Simulation summary

Compound; Space group; System; Theory; Remark; Result
iridium monosilicide; Pnma, orthorhombic; isolated [100] nanowire with a diameter of 0.81 nm, made, 20 atoms per repeat, as Ir10Si10, 300 K, current along the wire; PBEsol on rescaled r2SCAN geometries; "not checked against measurements; partly reconstructed from the ideal cut"; "ballistic conductance for a Fermi level shift of -0.2 eV 1.43 G₀; ballistic conductance for a Fermi level shift of -0.1 eV 1.50 G₀; ballistic conductance for a Fermi level shift of +0.1 eV 1.19 G₀; ballistic conductance for a Fermi level shift of +0.2 eV 1.12 G₀"
wurtzite GaN; P63mc; As on N's site next to Fe on Ga's site, charge +2, spin 5/2, about Cs symmetry, nucleus: Ga with 4 N at 1.95 to 1.96 Å, 5.81 Å from the atom with the most spin; hybrid DFT (HSE06); "a state with opposed spins is lower; not HSE06's ground state; the isotropic part lacks core polarization"; "⁶⁹Ga isotropic hyperfine coupling -4.76 MHz; anisotropic part (A∥ − a_iso)/2 of the ⁶⁹Ga hyperfine interaction 0.19 MHz"
diamond cubic Si; Fd-3m; In on Si's site next to Zn on Si's site, net spin 1 μB at charge 0 and 0 μB at charge -1; hybrid DFT (HSE06); such values missed their lab check; "structural relaxation energy of the q = 0 state from the atomic positions of the q = -1 state 0.03 eV; dimensionless Huang–Rhys coupling constant S for the defect relaxing in charge state 0 from its charge -1 geometry 1.6; ħω_eff, charge state q = 0, along the 0/-1 configuration coordinate 21 meV; structural relaxation energy of the q = -1 state from the atomic positions of the q = 0 state 0.05 eV; dimensionless Huang–Rhys coupling constant S for the defect relaxing in charge state -1 from its charge 0 geometry 2.1; ħω_eff, charge state q = -1, along the 0/-1 configuration coordinate 26 meV"
amorphous indium gallium zinc oxide with an atomic ratio of In:Ga:Zn = 2:1:2; -; O atom (bonded to 3 In at 2.06 to 2.10 Å), defect-free, quenched sample 7; LAK on r2SCAN geometries; "such values missed their lab check; a learned potential made the glass"; ¹⁷O QCC (C_Q) 4.28 MHz
excess boron atom in a-TaN; -; in one cell, at the most stable site, with nearby atoms Ta 2.13, Ta 2.14, Ta 2.20, Ta 2.27, Ta 2.31, Ta 2.42 Å away, without zero-point energy; DFT (r2SCAN); "not checked against measurements; the glass itself settled at a site, which makes this unsure; a most stable site has a host atom moved to another place, and a lower one may have been missed; a learned potential made the glass"; solution energy at the most stable site per atom, relative to α-rhombohedral B -0.85 eV
O vacancy close to the Si(001)/SiO2 interface; -; 0.0 Å into the Si from interface 1, total charge 0, reaction: among the atoms of Si-Si + HCl, a step that breaks Si-Si and Cl-H and forms Si-H, Si-H and Si-Cl; r2SCAN + transition-state theory with a kT/h prefactor; "one path at one site in one model; a more direct path may be much lower; not checked against measurements"; "log10 of the ZPE-corrected forward rate constant in s⁻¹ at 125 °C -0.1; log10 of the ZPE-corrected forward rate constant in s⁻¹ at 400 °C 5.4; common logarithm of the zero-point-corrected back-reaction rate in s⁻¹ at 125 °C 6.7; common logarithm of the zero-point-corrected back-reaction rate in s⁻¹ at 400 °C 9.5"
ReCoB; Pnma, orthorhombic; -; hybrid DFT (HSE06); "not checked against measurements; the lattice has imaginary phonons at 295 K in one or more functionals; this method has a lower state, which isn't used"; "G/A (ballistic) across (001) 0.474 ×10¹⁵ S/m²; G/A (ballistic) across (100) 0.354 ×10¹⁵ S/m²; G/A (ballistic) across (010) 0.655 ×10¹⁵ S/m²; G/A (ballistic) across (110) 0.592 ×10¹⁵ S/m²; G/A (ballistic) across (101) 0.413 ×10¹⁵ S/m²; G/A (ballistic) across (011) 0.617 ×10¹⁵ S/m²"
the aqueous equilibrium [In(C3H2O4)2(H2O)2]⁻ + C3H2O4²⁻ ⇌ [In(C3H2O4)3]³⁻ + 2 H2O; -; ligand, in any protonation state: malonate; ωB97M-V/SMD//B3LYP-D4 with 12 explicit outer waters; "this method missed its lab check; the method's mean absolute error on like measurements is 2.5 log units"; "log10 K_assoc at T = 25 °C -1.9; standard free energy of reaction (ΔG°_r, 25 °C) 10.7 kJ/mol"
zinc-blende SiGe; F-43m; S on Si's site, an ordered alloy, charge +1, spin 1/2, about Td symmetry, nucleus: Si with 4 Ge at 2.40 to 2.41 Å, 5.97 Å from the atom with the most spin, mean of 12 alike; hybrid DFT (HSE06); the isotropic part lacks core polarization; "²⁹Si HFC A_xx (principal value of smallest magnitude) -12.4 MHz; ²⁹Si hyperfine parameter A_2 (principal values ordered by magnitude) -12.6 MHz; largest-magnitude principal component of A(²⁹Si) -14.3 MHz"
hydroxylated α-Al2O3(0001), with 15.3 bridging OH per nm²; -; "C atom (in a molecule with no bond to the surface; bonded to N and 3 C; one of 2 alike) of intact adsorbed SiH2(NHtBu)2, coverage 0.73 per nm²"; r2SCAN ΔSCF on r2SCAN+rVV10 geometries; its lab check passed, but had no case like this; C 1s core ionization energy (relative to the vacuum level of the surface with no adsorbate, calibrated using one experimental peak) 290.63 eV
Co substituting for Si at the (211) twin boundary in C11b WSi2; -; one solute atom per 0.85 nm²; RPBE; not checked against measurements; free-surface minus interface segregation energy per solute atom (Rice-Wang, negative = embrittling), with the solute at its as-cleaved surface site 2.39 eV
pristine (111) facet of Pd; -; ordered monolayer of the phosphonic acid C10H6F17O3P (R-PO(OH)2 → RPO3H* + ½ H2, R = 1H,1H,2H,2H-perfluorodecyl), 3.81 molecules per nm², 1 per cell; BEEF-vdW on rev-vdW-DF2 geometries; "not checked against measurements; r2SCAN+rVV10's magnetism here may be an artefact"; "monolayer formation energy per molecule from the uncoated substrate and the vapor (negative values favorable) -1.15 eV; substrate workfunction (WF) before SAM deposition 5.46 eV"
LaAlO3 glass; -; reaction Al-O + CH3OH → Al-OCH3 + H-O of one molecule with one Al-O bond, at one 1.78 Å bond picked for a low transition state and for a low product, with the attacked Al bonded to 4 O, and the leaving O to 3 Al and 1 La at angles of 91°, 92° and 175° to the bond, before the molecule comes; r2SCAN+rVV10; a learned potential made the glass; "net charge on the attacked Al by Bader partitioning 2.47 e; Bader charge on the leaving O atom -1.65 e"
gas-phase oxidative addition Ru(Me-amd)2(CO) + N2H4 → Ru(Me-amd)2(NH2)2(CO); -; Me-amd: N,N'-dimethylacetamidinate; ωB97X-D3(BJ); a species has a lower, rearranged form; "entropy change of the reaction at 298 K and 1 bar -204.4 J/(mol K); ΣZPE(products) − ΣZPE(reactants) 4.9 kJ/mol"
gallium arsenide; -; C substitutional on As complexed with a Se substitutional on As, charge 0, atom: Ga with 1 C at 2.02 Å, 2 As at 2.49 Å and 1 Se at 2.69 Å, 2.0 Å from the defect; DFT (r2SCAN); -; "Ga Bader charge q (ground state) 0.85 e; Ga Bader charge variation ΔQ with respect to the perfect lattice 0.18 e"
Ni(cyclo[C(CHCH3)CHCHCHCH])* dissociation on Al-terminated NiAl(100) (forming Ni* + cyclo[C(CHCH3)CHCHCHCH]*); -; -; harmonic transition-state theory on r2SCAN+rVV10//rev-vdW-DF2; "the same calculation in rev-vdW-DF2 missed its lab check on barriers; the saddle is mainly another motion than the bond's breaking"; "lg(k_fwd/s⁻¹) at 200 °C 4.9; lg(k_fwd/s⁻¹) at 300 °C 6.3; lg(k_fwd/s⁻¹) at 400 °C 7.2; common logarithm of the rate constant of the back reaction in s⁻¹ per site, at 300 °C and unit coverages 7.1"